Simulation summary

* ordered Mg$_{0.5}$Zn$_{0.5}$TiO$_{3}$ (C2/c, no. 15): rSCAN calculated min. direct gap 4.159 eV
* MgCdHgSe$_{3}$ (magnesium cadmium mercury selenide) (P3m1, no. 156): HSE06 hybrid DFT calculated min. direct gap 1.151 eV